Calculated properties

When SrRhZn2Ga (P4/mmm, no. 123) is calculated with DFT-r2SCAN, the dNN(Rh–Ga) is 2.36 angstrom, the dNN(Rh–Zn) is 2.41 angstrom and the dNN(Sr–Zn) is 3.37 angstrom.
When Co2AlSi (P4/mmm) is calculated with DFT-r2SCAN, the dNN(Co–Al) is 2.41 angstrom and the dNN(Co–Si) is 2.41 angstrom.
When HfSnS4 (C2/m, no. 12) is calculated with r²SCAN+rVV10, the dNN(Hf–S) is 2.54 angstrom and the dNN(Sn–S) is 2.55 angstrom.
When Ti3Rh4In (R-3m, no. 166) is calculated with DFT-r2SCAN, the dNN(Ti–Rh) is 2.45 angstrom and the dNN(Rh–In) is 2.83 angstrom.
We ran r²SCAN+rVV10 on CsRb2OsCl8 (P2/m, no. 10) and found that its dNN(Os–Cl) is 2.30 angstrom, its dNN(Rb–Cl) is 3.09 angstrom and its dNN(Cs–Cl) is 3.38 angstrom.
When GeTeCl (P-1, no. 2) is calculated with r²SCAN+rVV10, the dNN(Ge–Cl) is 2.28 angstrom and the Te–Te nearest-neighbor distance is 2.75 angstrom.
We ran r²SCAN+U on SrHo2CuO5 (Pnma) and found that its dNN(Cu–O) is 1.95 angstrom, its dNN(Ho–O) is 2.25 angstrom and its dNN(Sr–O) is 2.46 angstrom.
We ran DFT-r2SCAN on Ba8PdAs2 (C2/m) and found that its dNN(Ba–Pd) is 3.20 angstrom and its dNN(Ba–As) is 3.25 angstrom.